Calculated properties

crystal & symmetry & case & theory & remark & result \\
\hline
NaCaP & P$\bar{6}$2m, hexagonal & - & PET-OMAD-S+D3(BJ) (machine-learned potential) & - & cell volume per atom 21.0 A^3/atom \\
FeNiTe$_{2}$ & P$\bar{3}$m1, trigonal & -3.6% biaxial strain in the (11-20) plane & SevenNet-0 (machine-learned potential) & - & energy difference ΔE with respect to the unstrained lattice 18.35 meV atom⁻¹; ⟨σ$_{∥}$⟩ (tension positive) -4.639 GPa \\
ordered CdS$_{0.5}$Se$_{0.5}$ & Pmc2$_{1}$, orthorhombic & Pmc21 order with 25% unlike pairs & GGA-PBE & - & total energy with respect to the Pm-ordered phase 1.345 meV atom⁻¹ \\
NbVO$_{4}$ & Cmmm, orthorhombic & +1.5% biaxial strain in the (001) plane & GGA-PBEsol & not the ground state & cell volume per atom 10.9 A^3/atom \\